DFT results

Pt3Ag7 in #12, -0.75% biaxial strain in the (001) plane
functional: PET-OMAD-S (machine-learned potential)
volume: 16 Å³/atom

HfFeCu4 in #216
functional: PBEsol
net moment: 0.3 μB/atom

ordered Ga0.2In0.8As0.2Sb0.8 in #160, +1.5% uniaxial strain along [0001]
functional: r2SCAN
mean transverse strain: -0.343 %

Sr2HfNbSe6 in #123
functional: r2SCAN
volume: 27 Å³/atom

Ta2V3W in #166, +2% biaxial strain in the (11-20) plane
functional: MS1
calculated band gap: 0.0 eV

CoNi2Cu3Al6 in #6
functional: PBEsol
lattice constant a: 6.497 Å
lattice constant b: 2.892 Å
lattice constant c: 8.196 Å
density: 6.012 g/cm³
mean distance to the nearest neighbour: 2.480 Å
β of the conventional cell: 108.5 °

Ni2CrTaO6 in #146
functional: DD-RSH-CAM
net moment: 0.3 μB/atom

Ga2SiSe in #25
functional: r²SCAN-L
energy relative to the I-42d order: 13.94 meV/atom

ordered Mg0.5Cd0.25Zn0.25O in #65
functional: MN15-L
calculated smallest direct gap: 1.547 eV

Re2MoSe4Te2 in P3m1
functional: r²SCAN+rVV10
density: 8.217 g/cm³
mean distance to the nearest neighbour: 2.577 Å
lattice constant a: 3.457 Å
lattice constant c: 20.29 Å
mean distance from the Re site to its 6 nearest neighbours: 2.513 Å

8H-zinc(II) sulfide, +2.4% biaxial strain in the (11-20) plane, other dimensions held
functional: Stillinger-Weber (force field)
energy relative to the unstrained cell: 10.75 meV/atom
mean in-plane stress, positive in tension: 3.475 GPa

LaNi4Si in #65, on the lattice of LaNi4Co
functional: PBEsol
density of states within about 0.2 eV of the Fermi level: 0.642 states/eV per atom